At the r²SCAN level, La4AgSn8 (#25) shows an average QTAIM atomic volume of La of 24.6 Å^3, an average QTAIM atomic volume of Ag of 22.9 Å^3 and an average QTAIM atomic volume of Sn of 32.1 Å^3.